Calculated properties

crystal  case  method  remark  log10 of the uptake rate on W(110) over that on H-terminated SiC (150 °C)  log10 of the uptake rate on W(110) over that on H-terminated SiC (250 °C)  log10 of the uptake rate on W(110) over that on H-terminated SiC (350 °C)
bare W(110) versus 4H-SiC(0001), with one H on each top Si atom  initial uptake of tetrakis(dimethylamido)hafnium after the inhibitor (dimethylamino)trimethylsilane (100 Pa; a layer with a one-molecule gap in each cell wherever it stays), precursor at 10 Pa  transition-state theory on rev-vdW-DF2//r2SCAN+rVV10 (no better than guessing on published processes)  this method missed its lab check on sticking probabilities; first steps on ideal surfaces, not a film's selectivity; this approach missed its lab check on selectivity; uptake on H-terminated SiC is rough; uptake on W(110) may be too high  15.1  14.0  13.2